DFT results

Formula  Space group  Case  Theory  Remark  Result  expt.
Al$_{3}$AsB$_{2}$P$_{4}$  R3m  neutral missing phosphorus atom (site 3 of 4), 40-atom cell, μ$_{i}$ = μ$_{i}$(pure element)  r²SCAN  -  energy of formation 3.57 eV  -
ordered Si$_{1.5}$Ge$_{0.5}$C  C2  -  PBE  doubtful: it includes the strain energy of another functional's geometry  ΔE$_{mix}$ vs. Imm2 SiGe and Imm2 SiC 70.30 meV/atom  -
Ta2As3P  Cm  neutral N interstitial, 36-atom cell, from the pure elements  r²SCAN  doubtful: it includes the strain energy of another functional's geometry  energy of formation 2.00 eV  -
SnSe2  -  sheet, under +0.5% of biaxial strain in its plane  PBE  -  CBM depth below vacuum 5.28 eV  -
Pb$_{2}$SeSnTe$_{2}$  P$\bar{3}$m1  (10$\bar{1}$0) slab, 15.4 Å thick  LDA  -  CBM depth below vacuum 4.21 eV  -
SiO2  I-4  (110) surface, 6.2 Å film  PBE  -  E$_{vac}$ − E$_{VBM}$ 7.97 eV  SiO2 (amorphous): ionisation energy = 9.4 eV
ordered In$_{0.5}$Al$_{0.5}$P$_{0.75}$As$_{0.25}$  P1  neutral missing arsenic atom, +0.5% biaxial epitaxial strain on (001) (ordered-phase indexing), 32-atom simulation cell  HSE06@PBE  doubtful  theoretical highest occupied to lowest unoccupied eigenvalue gap 0.489 eV  -
MgSiP2  Pna21  (010) surface, 8.1 Å film  r2SCAN+rVV10  -  CBM depth below vacuum 4.02 eV  -
LaCuOS (lanthanum copper oxysulfide)  P4/nmm  (100) slab, 4.0 Å thick  PBE  -  CBM depth below vacuum 2.92 eV  -
ordered Hf$_{0.5}$Ti$_{0.5}$Si$_{0.5}$Ge$_{0.5}$  Pm  (010) slab, 16.5 Å thick  LDA  -  E$_{vac}$ − E$_{F}$ 3.83 eV  -
intermetallic Ti$_{2}$CuAl$_{3}$  Cm  zinc on the aluminum site (next to 4 Al, 2 Cu and 6 Ti), 16.7% Zn-doped  PBE  -  N(E) within ~0.4 eV of E$_{F}$ 0.783 states/eV per atom  -
titanium molybdenum cobalt silicide (TiMo$_{2}$Co$_{2}$Si$_{3}$)  Cmcm  -  PBEsol  doubtful: it includes the strain energy of another functional's geometry  formation energy from the elements -0.63 eV atom⁻¹  -
Si$_{2}$N$_{2}$O (disilicon dinitride oxide)  Cmc2$_{1}$  antimony on the silicon site, 1 in every 12 substituted  PBE0@PBE  -  theoretical highest occupied to lowest unoccupied eigenvalue gap 2.330 eV; M$_{tot}$ per cell 1 Bohr magnetons; largest local spin magnetic moment μ$_{spin}$ 0.193 Bohr magnetons  -
Hf2Ti5N7  C2/m  C substituting for N (site 4 of 4), 7.14% C  r²SCAN  -  N(E) within ~0.4 eV of E$_{F}$ 0.373 states/eV per atom  -
magnesium iron oxide (MgFe$_{2}$O$_{3}$)  I4/mmm  (001) slab, 6.4 Å thick  PET-OMat-S (machine-learned potential)  -  surface energy γ 0.63 J/m²  -
InAl2AsSb2  Cm  -  PBE  -  hole effective mass (harmonic mean over directions) 0.094 m0; shear modulus (VRH average) 27.73 GPa; E$_{Hill}$ 70.01 GPa; Poisson's ratio (Hill) 0.263; theoretical Vickers hardness (H$_{v}$, empirical model) 4.187 GPa  -
AlAs$_{2}$In$_{2}$Sb  P3m1  -  PBE+D3(BJ)  -  theoretical VBM–CBM gap 0.00 eV  -
ordered NiGe$_{0.5}$Si$_{0.5}$  Pmc2$_{1}$  (010) slab, 11.3 Å thick  PBEsol  -  N(E) within ~0.2 eV of E$_{F}$ 0.483 states/eV per atom  -
hafnium rhenium silicide (HfReSi)  P$\bar{6}$2m  (10$\bar{1}$0) slab, 6.0 Å thick  optB88-vdW  doubtful: it includes the strain energy of another functional's geometry  surface energy γ 2.94 J/m²  -
Be$_{6}$STe$_{5}$  Cm  -  PBEsol  -  average distance between S and its 4 nearest neighbours 2.151 Å; average distance between Te and its 4 nearest neighbours 2.425 Å  -
titanium aluminum nitride (Ti$_{3}$AlN$_{4}$)  P$\bar{4}$3m  neutral titanium on the aluminum site, 32-atom cell, μ$_{i}$ = μ$_{i}$(pure element)  PET-OMAD-S (machine-learned potential)  -  energy of formation -1.18 eV  -
MoW3P4Br4  -  sheet  PBEsol  doubtful  E$_{vac}$ − E$_{VBM}$ 3.29 eV  -
titanium nickel silicide (TiNiSi$_{2}$)  Pmmn  -  PBE  doubtful: it includes the strain energy of another functional's geometry  formation energy from the elements -0.49 eV atom⁻¹  -
strontium magnesium iridium oxide (Sr$_{3}$MgIrO$_{6}$)  R$\bar{3}$c  -  LDA  doubtful  N(E) within ~0.4 eV of E$_{F}$ 0.367 states/eV per atom; spin polarization near the Fermi level -31.35 %  -